{"compound": "bare (111) slab of bixbyite-phase In2O3", "system": "surface In atom (bonded to 5 O, and to S of the adsorbate; 1.2 Å below the adsorbate-free surface's top heavy atom) beside intact adsorbed EtSH, adsorbed at an areal density of 0.56/nm²", "method": "HSE06 ΔSCF on r2SCAN+rVV10 geometries", "remark": "its lab check passed, but had no case like this; its calibration, in a metal, may not carry over; at best metastable, as a reacted form is lower", "core-level In 3d5/2 binding energy (from the vacuum level of the adsorbate-free surface, calibrated to one measured line) [eV]": 449.63}